gaseous Pd(PF3)3, name: tris(trifluorophosphine)palladium
functional: binary-encounter-Bethe (BEB) theory on G0W0 levels//ωB97X-D3(BJ)
remark: not checked against measurements
k_ion (Maxwellian electrons, kBT = 2 eV): 3.8e-16 m³/s
k_ion (Maxwellian electrons, kBT = 3 eV): 3e-15 m³/s
k_ion (Maxwellian electrons, kBT = 5 eV): 2.1e-14 m³/s
k_ion (Maxwellian electrons, kBT = 10 eV): 1.2e-13 m³/s

gaseous TaOCl2, name: dichlorooxotantalum
functional: binary-encounter-Bethe (BEB) theory on G0W0 levels//ωB97X-D3(BJ)
remark: not checked against measurements
k_ion (Maxwellian electrons, kBT = 2 eV): 2.5e-16 m³/s
k_ion (Maxwellian electrons, kBT = 3 eV): 2.3e-15 m³/s
k_ion (Maxwellian electrons, kBT = 5 eV): 1.6e-14 m³/s
k_ion (Maxwellian electrons, kBT = 10 eV): 8.6e-14 m³/s

gaseous Sc(NMe2)2(OH), name: bis(dimethylamido)(hydroxo)scandium
functional: binary-encounter-Bethe (BEB) theory on Hartree-Fock orbitals with an ωB97M-V threshold
remark: not checked against measurements
k_ion (Maxwellian electrons, kBT = 2 eV): 8.2e-16 m³/s
k_ion (Maxwellian electrons, kBT = 3 eV): 5.2e-15 m³/s
k_ion (Maxwellian electrons, kBT = 5 eV): 2.9e-14 m³/s
k_ion (Maxwellian electrons, kBT = 10 eV): 1.4e-13 m³/s

gaseous BMe2Ph, name: dimethyl(phenyl)borane
functional: binary-encounter-Bethe (BEB) theory on Hartree-Fock orbitals with an ωB97M-V threshold
remark: not checked against measurements
k_ion (Maxwellian electrons, kBT = 2 eV): 5.7e-16 m³/s
k_ion (Maxwellian electrons, kBT = 3 eV): 4.2e-15 m³/s
k_ion (Maxwellian electrons, kBT = 5 eV): 2.6e-14 m³/s
k_ion (Maxwellian electrons, kBT = 10 eV): 1.4e-13 m³/s

gaseous C2F5CH=CH2, name: 3,3,4,4,4-pentafluoro-1-butene
functional: binary-encounter-Bethe (BEB) theory on G0W0 levels//ωB97X-D3(BJ)
remark: not checked against measurements
k_ion (Maxwellian electrons, kBT = 2 eV): 7.3e-17 m³/s
k_ion (Maxwellian electrons, kBT = 3 eV): 8.8e-16 m³/s
k_ion (Maxwellian electrons, kBT = 5 eV): 8.2e-15 m³/s
k_ion (Maxwellian electrons, kBT = 10 eV): 6e-14 m³/s

gaseous ZnH(tBu), name: (tert-butyl)hydridozinc
functional: binary-encounter-Bethe (BEB) theory on G0W0 levels//ωB97X-D3(BJ)
remark: not checked against measurements
k_ion (Maxwellian electrons, kBT = 2 eV): 4.2e-16 m³/s
k_ion (Maxwellian electrons, kBT = 3 eV): 3.2e-15 m³/s
k_ion (Maxwellian electrons, kBT = 5 eV): 2.1e-14 m³/s
k_ion (Maxwellian electrons, kBT = 10 eV): 1.1e-13 m³/s

gaseous AsF3, name: arsenic trifluoride
functional: binary-encounter-Bethe (BEB) theory on G0W0 levels//ωB97X-D3(BJ)
remark: not checked against measurements
k_ion (Maxwellian electrons, kBT = 2 eV): 2.3e-17 m³/s
k_ion (Maxwellian electrons, kBT = 3 eV): 3.5e-16 m³/s
k_ion (Maxwellian electrons, kBT = 5 eV): 3.8e-15 m³/s
k_ion (Maxwellian electrons, kBT = 10 eV): 2.9e-14 m³/s

gaseous IrCl3(OH), name: trichloro(hydroxo)iridium
functional: binary-encounter-Bethe (BEB) theory on G0W0 levels//ωB97X-D3(BJ)
remark: not checked against measurements
k_ion (Maxwellian electrons, kBT = 2 eV): 3.3e-16 m³/s
k_ion (Maxwellian electrons, kBT = 3 eV): 3.1e-15 m³/s
k_ion (Maxwellian electrons, kBT = 5 eV): 2.2e-14 m³/s
k_ion (Maxwellian electrons, kBT = 10 eV): 1.2e-13 m³/s

gaseous P(iPr)3, name: triisopropylphosphine
functional: binary-encounter-Bethe (BEB) theory on G0W0 levels//ωB97X-D3(BJ)
remark: not checked against measurements
k_ion (Maxwellian electrons, kBT = 2 eV): 9.6e-16 m³/s
k_ion (Maxwellian electrons, kBT = 3 eV): 7e-15 m³/s
k_ion (Maxwellian electrons, kBT = 5 eV): 4.4e-14 m³/s
k_ion (Maxwellian electrons, kBT = 10 eV): 2.2e-13 m³/s

gaseous W(CO)2(NH3), name: amminedicarbonyltungsten
functional: binary-encounter-Bethe (BEB) theory on G0W0 levels//ωB97X-D3(BJ)
remark: not checked against measurements
k_ion (Maxwellian electrons, kBT = 2 eV): 2.6e-15 m³/s
k_ion (Maxwellian electrons, kBT = 3 eV): 1.1e-14 m³/s
k_ion (Maxwellian electrons, kBT = 5 eV): 4.5e-14 m³/s
k_ion (Maxwellian electrons, kBT = 10 eV): 1.6e-13 m³/s

gaseous Sc(SH)2, name: bis(sulfanyl)scandium
functional: binary-encounter-Bethe (BEB) theory on G0W0 levels//ωB97X-D3(BJ)
remark: not checked against measurements
k_ion (Maxwellian electrons, kBT = 2 eV): 9.6e-16 m³/s
k_ion (Maxwellian electrons, kBT = 3 eV): 5.9e-15 m³/s
k_ion (Maxwellian electrons, kBT = 5 eV): 3e-14 m³/s
k_ion (Maxwellian electrons, kBT = 10 eV): 1.2e-13 m³/s

gaseous ZnF2, name: zinc difluoride
functional: binary-encounter-Bethe (BEB) theory on G0W0 levels//ωB97X-D3(BJ)
remark: not checked against measurements
k_ion (Maxwellian electrons, kBT = 2 eV): 2e-17 m³/s
k_ion (Maxwellian electrons, kBT = 3 eV): 3.1e-16 m³/s
k_ion (Maxwellian electrons, kBT = 5 eV): 3.2e-15 m³/s
k_ion (Maxwellian electrons, kBT = 10 eV): 2.3e-14 m³/s

gaseous Pt(vtms)(CO)2, name: dicarbonyl(vinyltrimethylsilane)platinum
functional: binary-encounter-Bethe (BEB) theory on Hartree-Fock orbitals with an ωB97M-V threshold
remark: not checked against measurements
k_ion (Maxwellian electrons, kBT = 2 eV): 5.8e-16 m³/s
k_ion (Maxwellian electrons, kBT = 3 eV): 4.7e-15 m³/s
k_ion (Maxwellian electrons, kBT = 5 eV): 3.2e-14 m³/s
k_ion (Maxwellian electrons, kBT = 10 eV): 1.7e-13 m³/s

gaseous MgMe(NH2), name: amido(methyl)magnesium
functional: binary-encounter-Bethe (BEB) theory on G0W0 levels//ωB97X-D3(BJ)
remark: not checked against measurements
k_ion (Maxwellian electrons, kBT = 2 eV): 4.6e-16 m³/s
k_ion (Maxwellian electrons, kBT = 3 eV): 3.1e-15 m³/s
k_ion (Maxwellian electrons, kBT = 5 eV): 1.7e-14 m³/s
k_ion (Maxwellian electrons, kBT = 10 eV): 7.8e-14 m³/s

gaseous Sn(hmds), name: (bis(trimethylsilyl)amido)tin
functional: binary-encounter-Bethe (BEB) theory on G0W0 levels//ωB97X-D3(BJ)
remark: not checked against measurements
k_ion (Maxwellian electrons, kBT = 2 eV): 2.2e-15 m³/s
k_ion (Maxwellian electrons, kBT = 3 eV): 1.2e-14 m³/s
k_ion (Maxwellian electrons, kBT = 5 eV): 5.9e-14 m³/s
k_ion (Maxwellian electrons, kBT = 10 eV): 2.7e-13 m³/s

gaseous LaCl2Br, name: bromodichlorolanthanum
functional: binary-encounter-Bethe (BEB) theory on G0W0 levels//ωB97X-D3(BJ)
remark: not checked against measurements
k_ion (Maxwellian electrons, kBT = 2 eV): 5e-16 m³/s
k_ion (Maxwellian electrons, kBT = 3 eV): 4.3e-15 m³/s
k_ion (Maxwellian electrons, kBT = 5 eV): 2.8e-14 m³/s
k_ion (Maxwellian electrons, kBT = 10 eV): 1.3e-13 m³/s

gaseous CuBr2, name: copper dibromide
functional: binary-encounter-Bethe (BEB) theory on Hartree-Fock orbitals with an ωB97M-V threshold
remark: not checked against measurements
k_ion (Maxwellian electrons, kBT = 2 eV): 3.1e-16 m³/s
k_ion (Maxwellian electrons, kBT = 3 eV): 2.7e-15 m³/s
k_ion (Maxwellian electrons, kBT = 5 eV): 1.7e-14 m³/s

gaseous SiHFBrI, name: bromofluoroiodosilane
functional: binary-encounter-Bethe (BEB) theory on G0W0 levels//ωB97X-D3(BJ)
remark: not checked against measurements
k_ion (Maxwellian electrons, kBT = 2 eV): 3.9e-16 m³/s
k_ion (Maxwellian electrons, kBT = 3 eV): 3.3e-15 m³/s
k_ion (Maxwellian electrons, kBT = 5 eV): 2.1e-14 m³/s
k_ion (Maxwellian electrons, kBT = 10 eV): 1e-13 m³/s

gaseous Ti(SH)3, name: tris(sulfanyl)titanium
functional: binary-encounter-Bethe (BEB) theory on Hartree-Fock orbitals with an ωB97M-V threshold
remark: not checked against measurements; its ionization threshold is unsure
k_ion (Maxwellian electrons, kBT = 2 eV): 5.7e-16 m³/s
k_ion (Maxwellian electrons, kBT = 3 eV): 4.3e-15 m³/s
k_ion (Maxwellian electrons, kBT = 5 eV): 2.6e-14 m³/s

gaseous In(OMe)3, name: trimethoxoindium
functional: binary-encounter-Bethe (BEB) theory on G0W0 levels//ωB97X-D3(BJ)
remark: not checked against measurements
k_ion (Maxwellian electrons, kBT = 2 eV): 3.8e-16 m³/s
k_ion (Maxwellian electrons, kBT = 3 eV): 3.2e-15 m³/s
k_ion (Maxwellian electrons, kBT = 5 eV): 2.2e-14 m³/s
k_ion (Maxwellian electrons, kBT = 10 eV): 1.2e-13 m³/s

gaseous RhCp(C4H6), name: (butadiene)(cyclopentadienyl)rhodium
functional: binary-encounter-Bethe (BEB) theory on G0W0 levels//ωB97X-D3(BJ)
remark: not checked against measurements
k_ion (Maxwellian electrons, kBT = 2 eV): 1.8e-15 m³/s
k_ion (Maxwellian electrons, kBT = 3 eV): 1.1e-14 m³/s
k_ion (Maxwellian electrons, kBT = 5 eV): 5.4e-14 m³/s
k_ion (Maxwellian electrons, kBT = 10 eV): 2.4e-13 m³/s

gaseous MoCl3Br, name: bromotrichloromolybdenum
functional: binary-encounter-Bethe (BEB) theory on G0W0 levels//ωB97X-D3(BJ)
remark: not checked against measurements
k_ion (Maxwellian electrons, kBT = 2 eV): 4.6e-16 m³/s
k_ion (Maxwellian electrons, kBT = 3 eV): 4e-15 m³/s
k_ion (Maxwellian electrons, kBT = 5 eV): 2.7e-14 m³/s
k_ion (Maxwellian electrons, kBT = 10 eV): 1.4e-13 m³/s

gaseous MgCp2(OH2), name: aquabis(cyclopentadienyl)magnesium
functional: binary-encounter-Bethe (BEB) theory on Hartree-Fock orbitals with an ωB97M-V threshold
remark: not checked against measurements
k_ion (Maxwellian electrons, kBT = 2 eV): 1.8e-15 m³/s
k_ion (Maxwellian electrons, kBT = 3 eV): 1e-14 m³/s
k_ion (Maxwellian electrons, kBT = 5 eV): 4.9e-14 m³/s
k_ion (Maxwellian electrons, kBT = 10 eV): 2.1e-13 m³/s

gaseous ZnCl2(NMe3), name: dichloro(trimethylamine)zinc
functional: binary-encounter-Bethe (BEB) theory on G0W0 levels//ωB97X-D3(BJ)
remark: not checked against measurements
k_ion (Maxwellian electrons, kBT = 2 eV): 4e-16 m³/s
k_ion (Maxwellian electrons, kBT = 3 eV): 3.6e-15 m³/s
k_ion (Maxwellian electrons, kBT = 5 eV): 2.5e-14 m³/s
k_ion (Maxwellian electrons, kBT = 10 eV): 1.3e-13 m³/s

gaseous As2H4, name: diarsane
functional: binary-encounter-Bethe (BEB) theory on G0W0 levels//ωB97X-D3(BJ)
remark: not checked against measurements
k_ion (Maxwellian electrons, kBT = 2 eV): 5e-16 m³/s
k_ion (Maxwellian electrons, kBT = 3 eV): 3.6e-15 m³/s
k_ion (Maxwellian electrons, kBT = 5 eV): 2e-14 m³/s
k_ion (Maxwellian electrons, kBT = 10 eV): 9.1e-14 m³/s

gaseous TeH(SiMe3), name: hydrido(trimethylsilyl)tellurium
functional: binary-encounter-Bethe (BEB) theory on G0W0 levels//ωB97X-D3(BJ)
remark: not checked against measurements
k_ion (Maxwellian electrons, kBT = 2 eV): 1.1e-15 m³/s
k_ion (Maxwellian electrons, kBT = 3 eV): 6.7e-15 m³/s
k_ion (Maxwellian electrons, kBT = 5 eV): 3.6e-14 m³/s
k_ion (Maxwellian electrons, kBT = 10 eV): 1.6e-13 m³/s

gaseous Cu(acac)(CO), name: (acetylacetonato)(carbonyl)copper
functional: binary-encounter-Bethe (BEB) theory on G0W0 levels//ωB97X-D3(BJ)
remark: not checked against measurements
k_ion (Maxwellian electrons, kBT = 2 eV): 6.1e-16 m³/s
k_ion (Maxwellian electrons, kBT = 3 eV): 4.3e-15 m³/s
k_ion (Maxwellian electrons, kBT = 5 eV): 2.6e-14 m³/s
k_ion (Maxwellian electrons, kBT = 10 eV): 1.4e-13 m³/s

gaseous Fe(CO)4(PMe3), name: tetracarbonyl(trimethylphosphine)iron
functional: binary-encounter-Bethe (BEB) theory on G0W0 levels//ωB97X-D3(BJ)
remark: not checked against measurements
k_ion (Maxwellian electrons, kBT = 2 eV): 8.8e-16 m³/s
k_ion (Maxwellian electrons, kBT = 3 eV): 5.6e-15 m³/s
k_ion (Maxwellian electrons, kBT = 5 eV): 3.4e-14 m³/s
k_ion (Maxwellian electrons, kBT = 10 eV): 1.8e-13 m³/s

gaseous Zn(O2CH)2, name: bis(formato)zinc
functional: binary-encounter-Bethe (BEB) theory on G0W0 levels//ωB97X-D3(BJ)
remark: not checked against measurements
k_ion (Maxwellian electrons, kBT = 2 eV): 1.2e-16 m³/s
k_ion (Maxwellian electrons, kBT = 3 eV): 1.2e-15 m³/s
k_ion (Maxwellian electrons, kBT = 5 eV): 1e-14 m³/s
k_ion (Maxwellian electrons, kBT = 10 eV): 6.3e-14 m³/s

gaseous CoHF, name: fluorohydridocobalt
functional: binary-encounter-Bethe (BEB) theory on G0W0 levels//ωB97X-D3(BJ)
remark: not checked against measurements
k_ion (Maxwellian electrons, kBT = 2 eV): 6.9e-17 m³/s
k_ion (Maxwellian electrons, kBT = 3 eV): 7.1e-16 m³/s
k_ion (Maxwellian electrons, kBT = 5 eV): 5.4e-15 m³/s
k_ion (Maxwellian electrons, kBT = 10 eV): 3.1e-14 m³/s

gaseous GeMe3, name: trimethylgermanium
functional: binary-encounter-Bethe (BEB) theory on G0W0 levels//ωB97X-D3(BJ)
remark: not checked against measurements
k_ion (Maxwellian electrons, kBT = 2 eV): 6.5e-16 m³/s
k_ion (Maxwellian electrons, kBT = 3 eV): 4.1e-15 m³/s
k_ion (Maxwellian electrons, kBT = 5 eV): 2.3e-14 m³/s
k_ion (Maxwellian electrons, kBT = 10 eV): 1.1e-13 m³/s

gaseous MgF(NH2), name: amidofluoromagnesium
functional: binary-encounter-Bethe (BEB) theory on G0W0 levels//ωB97X-D3(BJ)
remark: not checked against measurements
k_ion (Maxwellian electrons, kBT = 2 eV): 2e-16 m³/s
k_ion (Maxwellian electrons, kBT = 3 eV): 1.5e-15 m³/s
k_ion (Maxwellian electrons, kBT = 5 eV): 9.2e-15 m³/s
k_ion (Maxwellian electrons, kBT = 10 eV): 4.6e-14 m³/s